Computed values

[r2SCAN+U] PaUO4 (I41/amd, no. 141): local magnetic moment on Pa = 0.34 μ_B, local magnetic moment on U = 2.17 μ_B
[DFT (r2SCAN)] YAg6F12 (R-3, no. 148): local magnetic moment on Ag = 0.32 μ_B
[r2SCAN+U] BiSnMoO6 (P42nm, no. 102): local magnetic moment on Mo = 0.54 μ_B
[DFT (r2SCAN)] ordered FeRh2Ga0.5Al0.5 (P4/mmm, no. 123): local magnetic moment on Rh = 0.57 μ_B
[r2SCAN+rVV10] La3YSb2 (Ibam, no. 72): local magnetic moment on Y = -0.06 μ_B
[DFT (r2SCAN)] La2Ni15Cu2 (R-3m, no. 166): local magnetic moment on La = -0.10 μ_B
[DFT (r2SCAN)] ordered Sr0.5Ca0.5Ir2 (F-43m, no. 216): local magnetic moment on Ir = 0.25 μ_B
[r2SCAN+U] Rb2Pu3TiO12 (R-3, no. 148): local magnetic moment on Pu = 1.93 μ_B
[r2SCAN+U] GdMo16O44 (P1, no. 1): local magnetic moment on Gd = 6.88 μ_B
[DFT (r2SCAN)] NiCu3 (R-3m): local magnetic moment on Ni = 0.42 μ_B
[DFT (r2SCAN)] EuGaSnH (P3m1): local magnetic moment on Eu = 6.74 μ_B
[DFT (r2SCAN)] MnTa3S6 (P6322): local magnetic moment on Mn = 4.15 μ_B